Simulation summary

DFT (r2SCAN) predicts that cadmium orthosilicate (Pnma) has an enthalpy of formation of -2.03 eV/atom.